Calculations on a bilayer of GaSe-type Ga2SeTe (Se-Ga-Ga-Te from the bottom) on ZrSe2 in AbC CaaC stacking (registry given bottom first, anions in caps, strained to a shared lattice constant a) with DFT (LDA) (remark: not checked against measurements; rough, as the gap is nearly or fully closed) yield an energy relative to AbC AbbA stacking of 86.10 meV per unit cell, an interlayer spacing between the facing atomic planes of 3.617 Å and an electrostatic potential step (vacuum above minus below) of 529.6 mV.

With optB86b-vdW, we obtain for a bilayer of GaSe-type GaInSe2 (Se-Ga-In-Se from the bottom) on SnSe2 in AbC CaaC stacking (sites lettered from the bottom, anions in capitals, strained to a common lattice) (remark: not checked against measurements; sensitive to the choice of valence shells) an energy relative to AbC AbbA stacking of 93.97 meV per unit cell and an interlayer spacing between the facing atomic planes of 3.805 Å.

Calculations on a bilayer of GaSe-type GaInS2 (S-Ga-In-S from the bottom) on PtSe2 midway between AbC AbbA and AbC BccB stacking (registry given bottom first, anions in caps, strained to a shared lattice constant a) with DFT (LDA) (remark: not checked against measurements) yield an energy relative to AbC AbbA stacking of 32.00 meV per unit cell, an interlayer spacing between the facing atomic planes of 3.040 Å and an electrostatic potential step (vacuum above minus below) of -276.0 mV.